## ScAl3N4 (Cm)
r2SCAN results
magnetic moment per atom: 0.00 μB/atom

## Ni3Ti5Cl24 (No. 12), element: Ti
r2SCAN+U+V (U and V by linear response) results
highest r2SCAN+U+V on-site magnetic moment: 1.72 Bohr magnetons

## Bi2Ga4O8(O2) (No. 14)
r2SCAN+rVV10 results
computed VBM–CBM gap: 2.93 eV

## Ti5SiSb2H2 (No. 140)
r2SCAN results
atomic volume: 14.1 Å3/atom